First-principles data

Crystal, System, Method, Remark, "log10 γ (reaction probability per gas-phase collision with the surface, no blocking by the layer, 300 °C)"
the reaction N2H4* → 2 NH2* on Mo(110) precovered with 2.3 (Cp) per nm², 1.75 nm² cell, harmonic transition-state theory on optB88-vdW//rev-vdW-DF2, the same calculation in rev-vdW-DF2 missed its lab check on clean surfaces' barriers; any barrier to entering the layer is left out, 0.0
the reaction Ru(cymene)(chd)* → Ru(cyclo[CH2CHCHCHCHCH])(cymene)* + H* on Ru(0001) precovered with 10.1 H per nm², "1.59 nm² cell, chd: 1,3-cyclohexadiene, cymene: p-cymene", harmonic transition-state theory on RPBE//rev-vdW-DF2, "the search may have missed a lower arrangement of the layer; any barrier to entering the layer is left out; may be too fast, as any rise to the separated fragments isn't counted", -18.6